{"compound": "gas-phase ion-pair formation e⁻ + Mo(CO)5(NMe3) → Mo(CO)5⁻ + NMe3⁺ + e⁻", "method": "B2GP-PLYP-D3(BJ)//ωB97X-D3(BJ)", "remark": "not checked against measurements", "Eth (thermochemical, 0 K) [eV]": 7.27}
{"compound": "CH3CH(CH3)OH* → CH3C(CH3)OH* + H* on Ru(0001) precovered with 1.3 hfac nm⁻²", "system": "1.59 nm² cell, hfac: hexafluoroacetylacetonate", "method": "RPBE//rev-vdW-DF2", "barrier height from the adsorbed reactant to the transition state [eV]": 1.28}
{"compound": "reaction SiH3CH3* → CH3* + SiH3* on Si-terminated PtSi(011) (axes b < a < c) precovered with 3.8 CH2CHCH2 per nm²", "system": "cell cross-section 1.58 nm^2", "method": "optB88-vdW//rev-vdW-DF2", "remark": "the same calculation in rev-vdW-DF2 missed its lab check on clean surfaces' barriers; the barrier may be too high, as the path starts above the reactants' lowest state", "barrier height from the adsorbed reactant to the transition state [eV]": 2.23, "transition-state energy relative to the separately adsorbed products [eV]": 2.95, "transition-state energy relative to the gas-phase reactant [eV]": 1.74, "difference in gas-referenced transition-state energy between the covered and clean surfaces (covered − clean) [eV]": 0.79}
{"compound": "alpha-germanium", "system": "As–vacancy pair, at the measured lattice, charge 0, spin 1/2, about Cs symmetry, nucleus: Ge with 4 Ge at 2.44 to 2.48 Å, 2.48 Å from the atom with the most spin, mean of 2 alike", "method": "r2SCAN on HSE06 geometries", "remark": "probably depends on the cell's size; sensitive to the k-mesh", "local spin population from Voronoi analysis [electrons]": 0.041}
{"compound": "alpha-cristobalite SiO2 (101) surface carrying 4.9 × 10¹⁴ single silanols/cm²", "system": "band of the torsion of OH bonded to Hf (one mode per cell) at the reacting site before the step Hf-O-H* + TiCl4 → Hf-O-TiCl3* + HCl (earlier: HfCl4 binds at O-H and loses Cl as HCl, then H2O replaces the grafted group's Cl with OH, releasing HCl (three times)), supercell cross-section 1.6 nm²", "method": "rev-vdW-DF2", "remark": "such values missed their lab check in r2SCAN+rVV10; less sure, as it couples to atoms that were held", "ν̃_harm [cm^-1]": 419}
{"compound": "wurtzite aluminum nitride", "space_group": "P63mc, hexagonal", "system": "complex of O substituting for N and Li substituting for Al, charge +1, spin 1, about Cs symmetry, nucleus: N with 4 Al at 1.88 to 1.90 Å, 2.93 Å from the atom with the most spin, mean of 2 alike", "method": "DD-PBE0 on HSE06 geometries", "a_iso(¹⁴N) [MHz]": 1.26, "dipolar hyperfine coupling T of ¹⁴N (A∥ = A_iso + 2T) [MHz]": 1.19, "quadrupolar coupling constant CQ for nitrogen-14 [MHz]": 0.19, "local spin population from Voronoi analysis [electrons]": 0.040}
{"compound": "amorphous InGaO_x (In/Ga = 1/1)", "system": "O atom (bonded to 1 In and 2 Ga; 3.81 Å from the defect) at interstitial H (charge -1; as H on metal; nearest metals In at 1.7 Å, Ga at 2.7 Å, In at 2.8 Å, Ga at 2.8 Å and Ga at 3.4 Å)", "method": "DFT-r2SCAN", "remark": "such values missed their lab check; a learned potential made the glass; usually not the lowest form at this charge", "¹⁷O NMR quadrupolar coupling parameter C_Q [MHz]": 5.26, "quadrupolar asymmetry": 0.68}
{"compound": "amorphous InGaO_x (In/Ga = 1/5)", "system": "In atom (bonded to 6 O at 2.12 to 2.40 Å), pristine structure from quench run 7", "method": "r2SCAN with semicore states", "remark": "such values missed their lab check, which had only other elements; a learned potential made the glass", "¹¹⁵In quadrupolar coupling constant C_Q [MHz]": 143}
{"compound": "LaCl3(10-10)", "system": "reaction La* + 3 Cl* + 3 H(Me2amd)(g) → La vacancy + La(Me2amd)3(g) + 3 HCl(g) (Me2amd = N,N'-dimethylacetamidinate) at a top La atom (originally bonded to 8 Cl), 1.96 nm² cell", "method": "r2SCAN+rVV10", "remark": "this method missed its lab check on which materials etch", "energy of the overall reaction per atom removed [eV]": 6.57}
{"compound": "SiH2Cl2 adsorbed on hydroxylated α-Al2O3(1-102), with 4.1 terminal OH and 4.1 bridging OH per nm²", "system": "coverage 0.82 per nm², reacted: split into SiH2Cl (on O) and Cl (on Al), 1 Si-Cl bond opened", "method": "ωB97M-V//r2SCAN+rVV10", "remark": "not checked against measurements; other products may be lower", "reactive adsorption energy from the gas (negative if exothermic) [eV]": -1.84}
{"compound": "rhombohedral indium gallium zinc oxide", "space_group": "R3m, rhombohedral", "system": "Na substituting for In, ordered model, charge q = 0", "method": "DFT-r2SCAN", "6th shortest Na–O interatomic distance [Å]": 2.42, "spring constant along the line from sodium to the 6th closest oxygen atom [eV/Å²]": 0.4}
{"compound": "monoclinic gallium(III) oxide", "system": "complex of a Ga monovacancy and Zr substituting for Ga, Ga sites with 4 O at avg. 1.84 Å and 6 O at avg. 2.00 Å, spin moment 1 μB for charge -1 and 0 μB for charge -2, metastable state at charges -1 and -2", "method": "DFT-HSE06", "remark": "one charge is never the lowest (negative U); such values missed their lab check", "Franck–Condon shift dFC in charge state -1, from the geometry of charge state -2 [eV]": 1.22, "SHR in charge state -1, from the geometry of charge state -2": 29, "effective harmonic phonon energy of the q = -1 potential energy curve in the -1/-2 configuration coordinate diagram [meV]": 36, "Franck–Condon shift dFC in charge state -2, from the geometry of charge state -1 [eV]": 1.30, "SHR in charge state -2, from the geometry of charge state -1": 29, "effective harmonic phonon energy of the q = -2 potential energy curve in the -1/-2 configuration coordinate diagram [meV]": 40}
{"compound": "diffusion of the pair of substitutional Ti and a vacancy on Al sites along the coincidence interface of Al3Sc(111) with Ti-terminated TiN(111)", "system": "periodic interface cell with 1:4 surface cells, 0° between the lattices, TiN strain -3.4% × -3.4%", "method": "RPBE", "remark": "the same calculation in r2SCAN missed its lab check; an idealized interface; not relaxed in its magnetic state", "segregation energy referenced to the identical defect in bulk Al3Sc (negative values favor segregation) [eV]": 0.20}
{"compound": "dissociation step *Al(CH3)3 → *Al(CH3)2 + *CH3 on I/Mo(110) with 5.3 I atoms per nm² already on the surface", "system": "cell cross-section 1.12 nm^2", "method": "harmonic transition-state theory on RPBE//rev-vdW-DF2", "remark": "getting through the layer probably has a higher barrier; DFT didn't follow the whole path; may be too fast, as any rise to the separated fragments isn't counted", "log10 of the unblocked reaction probability per gas-surface encounter at 300 °C (no blocking by the layer)": -20.3}
{"compound": "transition state in the aqueous cleavage of the Si-H bond of SiH3-H by water (helped by H3PO4)", "system": "3 further explicit waters, etchant at 1 mol/L, direct path with no adduct; at this point: Si-O forms, Si-H breaks and 4 H transfers", "method": "B3LYP-D4/C-PCM", "Si-H bond distance (bond to the leaving group) [Å]": 1.704, "imag. freq. (abs. value) [cm^-1]": 872, "incipient Si–O bond length [Å]": 1.922, "forming bond–leaving group bond angle [°]": 176}
{"compound": "hexagonal Al3Ir", "space_group": "P63/mmc, hexagonal", "system": "Al_Ir-V_Ir pair", "method": "r2SCAN + transition-state theory with r2SCAN vibrations", "remark": "this method missed its lab check on diffusion in compounds; its lowest form is Al vacancy plus 2 × Al on Ir's site; a lower path may exist; may depend on the cell's size; may not be converged with the cell's size; the crystal distorts easily, so it may depend on the cell; an unusually large prefactor, for which the harmonic approximation is untested", "log10 of the basal-plane defect diffusion coefficient in cm²/s at 300 °C": -34.9}